Relaxed structures from a DFT study of a Ga vacancy near the interface of SiO2 on the polar faces of Al0.25Ga0.75N

They can include metastable forms and reference structures, such as a clean host or a free molecule. Learned potentials proposed many of the starting structures, and made any amorphous part.

A periodic cell (Al20Ga58H6N75O73Si33, charge +2, net moment 1 μB), relaxed in r2SCAN:
265
Lattice="11.4786 0 0 -0.4415 11.4701 0 0.8757 -0.6175 24.9292" pbc="T T T"
N 2.315 8.794 0.403
N 8.51 7.117 0.492
N 4.702 10.976 0.494
N 5.442 7.891 0.65
Ga 3.8 0.804 0.701
N 9.427 4.106 0.717
N 3.315 5.672 0.718
N 0.178 6.383 0.701
N 1.929 0.327 0.842
N 6.258 4.84 0.757
N 10.764 9.501 0.826
N 7.279 1.861 0.888
N 7.814 10.29 0.853
N 10.489 1.097 1.042
N 4.163 2.652 0.969
N 1.066 3.292 0.952
Ga 4.098 9.242 1.144
Ga 10.31 7.66 1.234
Ga 6.825 0.04 1.304
Ga 11.18 4.646 1.35
Ga 8.054 5.362 1.263
Ga 1.926 6.997 1.259
Ga 7.242 8.469 1.286
Al 1.063 9.973 1.329
Ga 9.079 2.345 1.447
Ga 2.803 3.952 1.428
Al 5.038 6.136 1.359
Al 9.53 10.802 1.443
Ga 5.955 3.122 1.506
Al 0.735 1.534 1.609
N 1.056 9.784 3.133
N 1.988 6.965 3.247
N 10.246 7.667 3.206
N 7.156 8.459 3.246
N 4.109 9.187 3.175
N 6.748 0.081 3.273
N 11.175 4.656 3.297
N 8.038 5.406 3.251
N 5.018 6.185 3.27
N 9.448 10.766 3.317
N 9.018 2.358 3.389
N 5.904 3.161 3.423
N 2.802 4.018 3.365
N 0.834 1.536 3.565
Al 2.341 8.752 3.848
Ga 10.823 9.465 3.829
Al 6.341 4.973 3.934
Al 3.266 5.782 3.919
Ga 0.163 6.482 3.869
Ga 8.517 7.193 3.9
Al 5.442 7.933 3.861
Ga 7.697 10.228 3.916
Ga 10.35 1.045 4.002
Ga 7.234 1.846 3.997
Ga 1.039 3.491 4.011
Ga 9.4 4.188 3.952
Ga 4.765 10.757 3.993
Ga 4.142 2.922 4.078
N 1.999 0.963 4.222
N 1.866 0.574 5.582
N 6.314 4.986 5.821
N 3.226 5.784 5.816
N 0.172 6.484 5.843
N 5.396 8.048 5.767
N 2.393 8.775 5.784
N 10.744 9.54 5.787
N 10.283 1.13 5.908
N 7.172 1.852 5.915
N 4.109 2.699 5.925
N 0.977 3.512 5.914
N 9.429 4.232 5.89
N 8.508 7.264 5.851
N 7.593 10.327 5.864
N 4.56 11.034 5.855
Ga 1.025 10.066 6.341
Ga 3.667 0.889 6.448
Al 1.907 7.017 6.425
Al 6.763 0.112 6.515
Ga 0.534 1.721 6.517
Ga 8.957 2.426 6.492
Ga 5.92 3.217 6.541
Ga 2.746 4.024 6.523
Al 11.155 4.754 6.486
Ga 8.072 5.489 6.542
Ga 5.002 6.266 6.529
Ga 10.292 7.772 6.466
Ga 7.162 8.518 6.514
Al 4.109 9.252 6.472
Ga 9.409 10.786 6.472
N 1.916 7 8.315
N 1.062 10.166 8.326
N 6.739 0.132 8.389
N 3.646 0.918 8.383
N 0.636 1.614 8.422
N 8.959 2.413 8.397
N 2.797 3.959 8.425
N 11.168 4.706 8.359
N 10.269 7.808 8.407
N 4.166 9.264 8.363
N 9.417 10.794 8.393
N 5.855 3.254 8.465
N 8.022 5.473 8.483
N 5.048 6.274 8.508
N 7.118 8.507 8.467
Ga 2.351 8.807 8.905
Ga 10.286 1.125 9.001
Al 4.101 2.707 8.962
Ga 0.109 6.505 8.967
Ga 7.644 10.303 9.031
Ga 4.538 11.073 9.044
Al 1.944 0.405 9.057
Ga 7.196 1.932 9.065
Ga 1.011 3.433 9.076
Ga 9.403 4.197 9.051
Ga 3.258 5.735 9.068
Ga 8.508 7.272 9.125
Ga 10.776 9.58 9.071
Al 6.31 4.983 9.168
Al 5.409 8.038 9.174
N 4.073 2.753 10.788
N 2.341 8.73 10.835
N 10.291 1.145 10.892
N 0.144 6.523 10.882
N 7.684 10.317 10.937
N 1.989 0.423 10.995
N 7.243 1.941 11.001
N 0.98 3.337 11.005
N 9.423 4.13 10.95
N 3.186 5.761 11.039
N 4.517 11.057 11.017
N 6.304 4.959 11.114
N 8.526 7.273 11.058
N 10.828 9.615 11.066
Al 1.86 6.998 11.226
N 5.327 8.107 11.154
Ga 6.782 0.135 11.547
Ga 11.185 4.705 11.549
Ga 3.802 1.039 11.56
Al 0.541 1.562 11.581
Al 9.014 2.395 11.586
Ga 5.805 3.11 11.607
Ga 1.172 10.09 11.606
Ga 9.426 10.857 11.575
Ga 2.737 3.924 11.677
Ga 8.152 5.437 11.689
Ga 7.205 8.565 11.708
Al 3.925 9.367 11.665
Ga 4.963 6.241 11.832
Ga 10.321 7.777 11.758
O 5.036 1.97 13.035
O 2.653 9.772 13.105
O 11.709 0.938 13.183
H 2.802 3.81 13.192
O 6.931 -0.052 13.311
O 9.316 2.141 13.267
O 11.397 5.175 13.278
H 10.529 7.911 13.271
O 8.702 5.274 13.39
O 7.512 8.925 13.472
O 4.98 6.016 13.645
O 9.079 11.043 13.735
Si 10.298 1.085 13.979
Si 7.489 10.419 14.063
Si 10.09 5.252 14.211
O 3.267 7.699 14.567
Si 5.186 2.277 14.655
Si 2.999 9.281 14.682
O 6.376 3.407 14.751
O 4.392 10.045 14.898
Si 4.125 6.365 14.974
O 3.716 2.734 15.145
O 10.153 4 15.223
O 10.099 6.562 15.193
O 2.984 5.244 15.282
O 10.63 1.458 15.51
O 5.587 1.02 15.57
O 6.911 10.489 15.583
O 1.145 3.246 15.701
Si 2.678 3.755 15.849
O 1.899 9.534 15.834
O 7.747 5.593 15.886
Si 5.357 10.92 15.863
Si 11.06 2.959 16.029
Si 7.109 4.08 16.052
O 5.025 6.621 16.338
Si 8.94 6.669 16.299
O 8.631 8.267 16.532
O 8.113 3.012 16.737
O 10.935 9.631 16.658
O 5.895 4.289 17.112
Si 0.979 9.367 17.177
O 4.849 10.57 17.349
O 2.968 3.755 17.42
Si 9.485 9.38 17.361
O 10.601 3.067 17.589
O 8.644 10.744 17.633
Si 5.571 5.781 17.656
O 9.453 6.173 17.756
O 1.092 7.902 17.912
Si 9.042 2.967 18.078
O 1.447 10.5 18.264
O 6.902 6.286 18.487
O 4.376 5.638 18.727
Si 3.137 4.592 18.769
O 8.855 1.588 18.88
Si 8.405 5.775 18.928
O 9.884 8.896 18.864
Si 4.937 10.988 18.907
Si 8.484 0.029 18.956
O 1.827 5.511 19.016
O 8.543 4.162 19.073
O 6.912 -0.118 19.157
O 4.513 0.874 19.172
Si 1.379 7.041 19.282
Si 1.696 -0.389 19.778
O 3.434 3.422 19.843
O 4.467 9.693 19.79
O 2.094 1.17 19.962
O 2.585 7.803 20.047
Si 3.577 1.838 20.093
Si 9.957 9.825 20.2
O 11.213 10.831 20.229
O 8.881 6.484 20.302
O 11.563 6.88 20.266
O 8.672 10.785 20.276
Si 3.279 9.094 20.716
O 2.19 10.286 20.839
Si 10.176 7.108 21.047
O 10.021 8.699 21.348
O 4.274 1.84 21.57
O 5.825 -0.275 22.021
O 3.665 8.656 22.254
Si 5.272 1.115 22.568
O 10.132 6.413 22.559
O 6.211 8.533 23.048
O 1.579 7.23 23.216
O 5.366 4.101 23.254
O 11.504 4.186 23.304
Ga 6.14 10.27 23.347
O 6.428 1.863 23.428
O 8.806 4.029 23.393
O 2.77 4.618 23.362
O 7.44 6.175 23.393
O 1.574 0.872 23.471
O 10.187 1.83 23.481
O 4.713 6.536 23.51
Si 2.692 8.325 23.523
O 7.84 10.853 23.532
O 8.768 8.275 23.604
O 1.929 9.786 23.627
Ga 7.048 3.678 23.724
Ga 1.205 5.501 23.664
Si 8.994 6.683 23.674
O 10.409 10.319 23.707
O 4.155 0.501 23.752
Si 10.228 3.394 23.827
Si 4.22 5.015 23.838
Si 6.184 7.162 23.791
Si 2.653 -0.156 23.989
Ga 11.336 0.567 23.952
Si 8.929 9.803 24.011
H 11.573 8.98 24.738
H 8.145 1.247 24.79
H 5.182 2.225 24.894
H 1.941 2.595 24.856

A periodic cell (Al20Ga58H6N75O73Si33, charge +1, net moment 2 μB), relaxed in r2SCAN:
265
Lattice="11.4786 0 0 -0.4415 11.4701 0 0.8757 -0.6175 24.9292" pbc="T T T"
N 2.316 8.793 0.419
N 8.488 7.152 0.481
N 4.628 11.036 0.558
N 9.402 4.136 0.679
N 6.241 4.879 0.739
N 3.298 5.702 0.714
N 0.157 6.431 0.693
N 5.42 7.914 0.671
N 1.037 3.385 0.828
N 10.723 9.536 0.797
N 7.779 10.309 0.833
N 1.888 0.394 0.889
N 10.373 1.115 0.917
N 7.221 1.887 0.862
N 4.133 2.696 0.926
Ga 3.757 0.839 1.236
Ga 8.029 5.388 1.244
Ga 10.282 7.69 1.213
Ga 4.096 9.279 1.196
Al 1.034 10.026 1.155
Ga 6.788 0.065 1.331
Ga 11.152 4.686 1.324
Ga 1.92 7.008 1.253
Ga 7.218 8.496 1.29
Al 0.602 1.641 1.412
Ga 9.011 2.374 1.396
Ga 2.786 3.965 1.414
Al 5.022 6.16 1.366
Al 9.48 10.837 1.419
Ga 5.909 3.159 1.489
N 1.035 9.701 3.063
N 3.958 0.916 3.197
N 8.035 5.44 3.237
N 1.973 6.992 3.247
N 10.262 7.706 3.2
N 7.16 8.475 3.247
N 4.114 9.213 3.213
N 6.776 0.079 3.292
N 0.461 1.81 3.271
N 8.963 2.398 3.345
N 11.16 4.701 3.275
N 5.01 6.213 3.272
N 9.439 10.787 3.297
N 5.913 3.207 3.405
N 2.807 4.001 3.354
Ga 9.387 4.204 3.925
Al 6.324 4.977 3.921
Al 3.274 5.745 3.909
Ga 0.159 6.489 3.873
Ga 8.507 7.211 3.893
Al 5.434 7.975 3.865
Al 2.422 8.719 3.892
Ga 10.745 9.487 3.864
Ga 7.657 10.256 3.915
Ga 4.593 10.972 3.936
Ga 10.281 1.098 3.954
Ga 7.198 1.866 3.968
Ga 4.121 2.695 3.963
Ga 1.04 3.495 3.971
N 6.327 4.979 5.816
N 3.236 5.76 5.81
N 0.186 6.46 5.845
N 8.524 7.249 5.846
N 5.415 8.03 5.778
N 2.41 8.74 5.804
N 10.771 9.515 5.802
N 10.306 1.113 5.873
N 7.186 1.839 5.902
N 4.117 2.665 5.887
N 0.996 3.468 5.888
N 9.442 4.217 5.871
N 7.626 10.309 5.871
N 4.604 11.005 5.888
N 1.933 0.364 6.039
Al 1.928 6.981 6.428
Al 6.775 0.088 6.494
Ga 3.746 0.862 6.488
Ga 0.577 1.669 6.483
Ga 8.969 2.407 6.468
Ga 5.907 3.198 6.5
Ga 2.784 3.971 6.478
Al 11.175 4.715 6.466
Ga 8.081 5.468 6.525
Ga 5.014 6.251 6.514
Ga 10.3 7.744 6.467
Ga 7.177 8.507 6.506
Al 4.146 9.253 6.469
Ga 1.048 9.999 6.453
Ga 9.43 10.778 6.466
N 11.185 4.679 8.345
N 1.932 6.967 8.322
N 6.766 0.11 8.386
N 3.685 0.895 8.441
N 0.648 1.589 8.426
N 8.977 2.39 8.382
N 5.87 3.234 8.448
N 2.814 3.928 8.404
N 10.282 7.779 8.411
N 4.181 9.236 8.375
N 1.071 10.095 8.422
N 9.443 10.77 8.393
N 8.039 5.45 8.474
N 5.063 6.251 8.505
N 7.137 8.486 8.467
Ga 2.385 8.759 8.937
Ga 10.303 1.105 8.991
Ga 7.209 1.913 9.04
Al 4.123 2.689 8.958
Ga 9.419 4.172 9.032
Ga 0.124 6.474 8.958
Ga 7.663 10.284 9.02
Ga 4.569 11.044 9.047
Al 1.964 0.376 9.053
Ga 1.034 3.407 9.054
Al 6.325 4.957 9.147
Ga 3.275 5.697 9.051
Ga 8.519 7.246 9.117
Ga 10.78 9.543 9.097
Al 5.427 8.012 9.166
N 4.09 2.736 10.789
N 10.304 1.123 10.888
N 9.437 4.108 10.938
N 0.158 6.496 10.877
N 2.364 8.691 10.868
N 7.7 10.295 10.932
N 1.999 0.397 11.001
N 7.258 1.921 10.986
N 0.995 3.314 10.992
N 3.204 5.729 11.031
N 4.537 11.03 11.028
N 6.32 4.937 11.104
N 8.541 7.25 11.054
N 10.835 9.587 11.089
Al 1.876 6.959 11.225
N 5.346 8.084 11.154
Ga 6.8 0.118 11.537
Ga 3.813 1.012 11.535
Ga 11.199 4.678 11.535
Al 0.556 1.542 11.572
Al 9.025 2.374 11.571
Ga 5.824 3.089 11.595
Ga 1.187 10.063 11.604
Ga 9.438 10.837 11.568
Ga 2.751 3.897 11.667
Ga 8.166 5.413 11.674
Ga 7.222 8.544 11.701
Al 3.947 9.343 11.673
Ga 4.979 6.219 11.815
Ga 10.334 7.746 11.759
O 5.063 1.968 13.035
O 2.662 9.774 13.113
O 11.72 0.942 13.184
H 2.795 3.778 13.185
O 6.952 -0.059 13.305
O 9.32 2.13 13.259
O 11.405 5.148 13.269
H 10.543 7.866 13.272
O 8.71 5.261 13.382
O 7.528 8.914 13.468
O 4.986 6.024 13.635
O 9.094 11.033 13.742
Si 10.306 1.079 13.973
Si 7.504 10.409 14.057
Si 10.098 5.239 14.199
Si 5.204 2.276 14.648
O 3.268 7.701 14.58
Si 3.004 9.286 14.683
O 6.387 3.413 14.753
O 4.403 10.042 14.898
Si 4.131 6.365 14.962
O 3.733 2.729 15.144
O 10.159 3.995 15.222
O 10.11 6.552 15.182
O 2.988 5.24 15.254
O 10.634 1.454 15.506
O 5.608 1.02 15.565
O 6.921 10.478 15.576
O 1.155 3.237 15.691
Si 2.687 3.754 15.832
O 1.904 9.548 15.835
O 7.756 5.597 15.882
Si 5.371 10.919 15.857
Si 11.069 2.953 16.022
Si 7.12 4.083 16.052
O 5.03 6.612 16.328
Si 8.952 6.672 16.288
O 8.645 8.271 16.516
O 10.932 9.659 16.648
O 8.126 3.016 16.735
O 5.909 4.289 17.116
Si 0.975 9.39 17.174
O 4.862 10.572 17.342
O 2.975 3.778 17.401
Si 9.483 9.395 17.35
O 10.615 3.066 17.584
O 8.627 10.75 17.626
Si 5.577 5.783 17.651
O 9.462 6.181 17.747
O 1.077 7.925 17.909
Si 9.055 2.971 18.076
O 1.441 10.523 18.261
O 6.909 6.292 18.477
O 4.38 5.649 18.719
Si 3.131 4.612 18.754
Si 5.366 -0.453 18.896
O 8.867 1.593 18.876
Si 8.414 5.784 18.919
O 9.886 8.912 18.85
Si 8.472 0.039 18.953
O 1.824 5.536 18.986
O 4.491 0.901 19.123
O 8.559 4.171 19.065
O 6.898 -0.082 19.151
Si 1.374 7.061 19.276
Si 1.682 -0.368 19.777
O 3.405 3.441 19.825
O 4.439 9.732 19.78
O 2.094 1.185 19.966
O 2.586 7.821 20.03
Si 3.579 1.859 20.081
Si 9.95 9.84 20.189
O 11.189 10.869 20.205
O 8.884 6.499 20.288
O 11.563 6.885 20.264
O 8.654 10.784 20.267
Si 3.262 9.118 20.711
O 2.148 10.285 20.842
Si 10.175 7.122 21.046
O 10.033 8.714 21.328
O 4.313 1.878 21.523
O 5.798 -0.265 22.057
O 3.655 8.68 22.238
Si 5.253 1.142 22.582
O 10.108 6.443 22.556
O 6.158 8.611 23.133
O 5.353 4.164 23.228
O 1.575 7.283 23.211
O 11.488 4.25 23.279
O 2.754 4.67 23.348
O 6.446 1.917 23.369
O 10.195 1.895 23.375
O 8.786 4.091 23.377
O 7.398 6.227 23.385
O 1.557 0.846 23.507
O 4.676 6.59 23.52
Si 2.727 8.336 23.532
Ga 6.028 10.349 23.485
O 8.21 -0.579 23.554
O 8.732 8.304 23.573
O 10.341 10.328 23.609
O 4.149 0.6 23.742
Ga 7.025 3.703 23.712
Ga 1.191 5.552 23.659
Si 8.957 6.716 23.664
O 2.005 9.814 23.742
Si 10.211 3.441 23.787
Si 4.206 5.055 23.837
Si 6.151 7.214 23.818
Ga 11.278 0.572 23.854
Si 2.727 -0.086 24.032
Si 8.865 9.835 23.985
H 1.951 2.781 24.732
H 11.5 9.006 24.708
H 8.058 1.245 24.765
H 5.112 2.153 24.843

A periodic cell (Al20Ga58H6N75O73Si33, charge -1), relaxed in r2SCAN:
265
Lattice="11.4786 0 0 -0.4415 11.4701 0 0.8757 -0.6175 24.9292" pbc="T T T"
N 2.295 8.819 0.415
N 8.485 7.16 0.49
N 4.606 11.045 0.583
N 9.397 4.138 0.69
N 3.285 5.701 0.724
N 0.154 6.433 0.709
N 5.414 7.913 0.683
N 6.232 4.872 0.75
N 10.726 9.553 0.8
N 7.77 10.314 0.836
N 1.866 0.391 0.861
N 10.37 1.113 0.928
N 7.214 1.885 0.875
N 1.026 3.369 0.853
N 4.114 2.68 0.951
Ga 10.289 7.709 1.235
Ga 4.077 9.284 1.212
Ga 11.153 4.679 1.347
Ga 8.023 5.388 1.257
Ga 1.913 7.028 1.278
Ga 7.21 8.502 1.306
Al 1.032 10.034 1.288
Ga 6.77 0.067 1.361
Ga 3.709 0.823 1.353
Ga 9.009 2.369 1.417
Ga 2.772 3.957 1.437
Al 5.01 6.155 1.378
Al 9.476 10.838 1.437
Al 0.6 1.621 1.508
Ga 5.888 3.144 1.507
N 1.045 9.737 3.097
N 8.023 5.436 3.245
N 10.247 7.705 3.21
N 4.107 9.203 3.215
N 6.778 0.065 3.311
N 3.888 0.88 3.251
N 0.484 1.766 3.325
N 11.153 4.712 3.291
N 5.005 6.205 3.28
N 1.984 6.969 3.262
N 7.15 8.471 3.255
N 9.431 10.784 3.309
N 8.942 2.397 3.36
N 5.9 3.201 3.419
N 2.802 3.988 3.371
Ga 10.808 9.513 3.84
Ga 10.318 1.108 3.945
Ga 9.384 4.2 3.921
Al 6.312 4.966 3.922
Al 3.264 5.728 3.914
Ga 0.162 6.498 3.864
Ga 8.505 7.21 3.887
Al 5.416 7.976 3.861
Al 2.373 8.752 3.866
Ga 7.663 10.255 3.916
Ga 4.548 10.993 3.926
Ga 7.182 1.856 3.967
Ga 4.088 2.625 3.954
Ga 1.02 3.439 3.963
N 6.32 4.975 5.821
N 3.23 5.757 5.821
N 0.177 6.462 5.85
N 8.513 7.245 5.847
N 5.408 8.024 5.779
N 2.402 8.735 5.805
N 10.761 9.517 5.8
N 10.292 1.116 5.88
N 7.175 1.837 5.909
N 4.111 2.663 5.896
N 0.985 3.473 5.896
N 9.432 4.217 5.875
N 7.616 10.304 5.878
N 4.597 11.001 5.895
N 1.929 0.38 6.001
Ga 0.6 1.642 6.439
Al 1.92 6.988 6.413
Ga 10.296 7.753 6.441
Al 4.131 9.254 6.443
Ga 1.053 10.053 6.383
Ga 9.426 10.781 6.439
Al 6.757 0.084 6.478
Ga 3.694 0.848 6.45
Ga 8.964 2.402 6.452
Ga 5.889 3.19 6.486
Ga 2.772 3.961 6.459
Al 11.17 4.712 6.451
Ga 8.073 5.466 6.513
Ga 5.005 6.247 6.501
Ga 7.167 8.504 6.491
N 11.168 4.68 8.342
N 1.922 6.961 8.325
N 6.756 0.109 8.38
N 3.683 0.895 8.448
N 0.62 1.603 8.421
N 8.96 2.395 8.378
N 5.859 3.235 8.449
N 2.803 3.924 8.401
N 10.262 7.772 8.397
N 4.172 9.229 8.364
N 1.052 10.085 8.404
N 9.425 10.773 8.383
N 8.026 5.448 8.473
N 5.054 6.248 8.505
N 7.123 8.482 8.464
Al 4.113 2.684 8.94
Ga 0.106 6.473 8.933
Ga 2.37 8.765 8.896
Al 1.939 0.375 8.971
Ga 10.293 1.112 8.96
Ga 7.196 1.912 9.02
Ga 1.02 3.404 9.029
Ga 9.405 4.171 9.018
Ga 3.268 5.688 9.03
Ga 10.765 9.538 9.043
Ga 7.648 10.283 8.994
Ga 4.558 11.039 9.011
Al 6.314 4.954 9.136
Ga 8.505 7.243 9.099
Al 5.413 8.009 9.15
N 4.078 2.729 10.787
N 2.351 8.694 10.844
N 10.286 1.124 10.872
N 9.425 4.108 10.936
N 0.143 6.495 10.862
N 7.677 10.293 10.917
N 1.963 0.387 10.953
N 7.248 1.917 10.973
N 0.987 3.317 10.982
N 3.196 5.726 11.027
N 8.526 7.244 11.046
N 4.525 11.019 11.012
N 6.31 4.933 11.103
N 5.334 8.081 11.149
N 10.803 9.575 11.053
Al 1.866 6.958 11.17
Ga 3.767 0.981 11.421
Ga 6.78 0.119 11.522
Al 0.539 1.544 11.536
Ga 11.192 4.679 11.516
Ga 1.148 10.052 11.498
Ga 9.419 10.835 11.51
Al 9.011 2.372 11.554
Ga 5.816 3.082 11.591
Ga 2.74 3.893 11.659
Ga 8.155 5.411 11.668
Ga 10.319 7.743 11.733
Ga 7.21 8.543 11.684
Al 3.932 9.335 11.666
Ga 4.97 6.218 11.801
O 5.126 2.018 13.051
O 2.729 9.716 13.117
O 11.719 0.972 13.163
O 9.307 2.14 13.25
H 2.791 3.782 13.18
H 10.529 7.868 13.247
O 6.946 -0.071 13.292
O 11.397 5.147 13.257
O 8.702 5.273 13.387
O 7.537 8.914 13.454
O 4.997 6.05 13.633
O 9.097 11.043 13.733
Si 10.304 1.089 13.947
Si 7.516 10.411 14.034
Si 10.096 5.246 14.189
Si 5.247 2.292 14.653
O 3.306 7.705 14.69
Si 3.037 9.287 14.697
O 6.413 3.442 14.798
O 4.413 10.07 14.946
Si 4.168 6.357 14.98
O 3.766 2.717 15.16
O 10.177 4.009 15.226
O 10.119 6.557 15.182
O 3.021 5.23 15.254
O 10.643 1.463 15.484
O 5.662 1.039 15.578
O 6.955 10.482 15.563
O 1.18 3.234 15.68
Si 2.715 3.745 15.826
O 1.895 9.565 15.815
O 7.785 5.589 15.921
Si 5.415 10.937 15.87
Si 11.091 2.954 16.004
Si 7.157 4.074 16.096
O 5.085 6.563 16.344
Si 8.977 6.674 16.302
O 8.654 8.27 16.532
O 10.927 9.677 16.656
O 8.171 3 16.755
O 5.967 4.26 17.189
Si 0.979 9.407 17.161
O 2.997 3.781 17.397
Si 9.482 9.402 17.366
O 4.95 10.584 17.368
O 10.66 3.058 17.576
Si 5.616 5.761 17.686
O 8.611 10.746 17.652
O 9.5 6.19 17.759
O 1.075 7.943 17.903
Si 9.108 2.965 18.089
O 1.455 10.545 18.235
O 6.945 6.285 18.509
O 4.404 5.641 18.737
Si 3.143 4.615 18.751
Si 5.398 -0.441 18.922
O 8.928 1.591 18.899
Si 8.459 5.786 18.937
O 9.891 8.914 18.86
Si 8.492 0.047 18.991
O 1.839 5.55 18.953
O 4.492 0.899 19.101
O 8.617 4.172 19.071
O 6.918 -0.028 19.212
Si 1.392 7.074 19.267
Si 1.705 -0.366 19.763
O 3.399 3.442 19.819
O 4.473 9.735 19.79
O 2.113 1.186 19.963
O 2.623 7.825 19.99
Si 3.598 1.86 20.079
Si 9.978 9.84 20.201
O 11.207 10.877 20.176
O 8.926 6.505 20.299
O 11.593 6.883 20.267
O 8.676 10.777 20.291
Si 3.29 9.109 20.718
O 2.168 10.271 20.806
Si 10.213 7.121 21.074
O 10.087 8.716 21.334
O 4.371 1.89 21.488
O 5.768 -0.285 22.09
O 3.652 8.636 22.23
Si 5.252 1.142 22.597
O 10.116 6.45 22.573
O 5.341 4.142 23.248
O 1.554 7.301 23.218
O 6.154 8.616 23.152
O 11.477 4.272 23.288
O 2.752 4.691 23.337
O 6.467 1.908 23.355
O 10.207 1.906 23.376
O 8.778 4.084 23.381
O 7.406 6.242 23.39
O 1.547 0.861 23.471
O 4.694 6.574 23.523
Si 2.698 8.37 23.544
Ga 6 10.351 23.541
O 8.185 -0.579 23.555
O 8.745 8.321 23.559
O 2.018 9.86 23.639
O 10.318 10.355 23.587
O 4.119 0.665 23.725
Ga 7.019 3.688 23.74
Ga 1.193 5.565 23.692
Si 8.96 6.735 23.684
Si 10.21 3.447 23.803
Si 6.152 7.216 23.837
Ga 11.289 0.585 23.89
Si 4.203 5.051 23.855
Si 2.715 -0.062 24.035
Si 8.855 9.852 23.994
H 11.527 9.03 24.712
H 8.05 1.236 24.779
H 1.936 2.735 24.758
H 5.058 2.102 24.867
